rev-vdW-DF2 predicts that surface-bound atomic phosphorus on rhodium (100) (1.7 P/nm², most stable site) has a frequency ν of the softest of the three localized P modes with the host held fixed of 273 cm^-1, a ν_mid(P) (middle of 3 modes, fixed host) of 275 cm^-1 and a P vibrational frequency (highest of three modes, frozen lattice) of 275 cm^-1.